Simulation summary

DFT (r2SCAN) gives MnGdKTe3 (#63) a Curie-Weiss temperature θCW of -100 K.